Ni3Sn-type Sc3In by derived from the RPA on formation and cohesion (on r2SCAN's orbitals) => E_form(RPA) of the compound, normalized to one In atom -1.06 eV